Computed values

formula, system, functional, remark, result
"Si(111), with one OH on each top Si atom", "reaction O-H* + SiMe3(NMe2) → O-SiMe3* + HNMe2 (first ligand exchange), 1.15 nm² surface cell", ωB97M-V//r2SCAN+rVV10, r2SCAN+rVV10 missed its lab check on barriers, "forward reaction barrier from the adsorbed state 0.43 eV; TS energy vs. separated reactants -0.28 eV; barrier for the back reaction of the adsorbed products 1.02 eV; ΔE‡_overall, largest rise from any state to a subsequent one, desorption step included 0.43 eV"
germanium (100)-(2×1) with a single chlorine on each dimer atom, "etch step (*Ge)GeCl3 + *Ge-Cl → *Ge-*Ge + GeCl4(g), where the two that stay were already bonded before the step (GeCl4 leaving, with a neighbour's Cl; once the site has reacted with 2 Cl2), 1.28 nm² surface cell", HSE06-D3(BJ)//r2SCAN+rVV10, r2SCAN+rVV10 missed its lab check on barriers; includes the strain of a crowded layer, ΔE‡ 0.53 eV; ETS − E_products(ads) 0.77 eV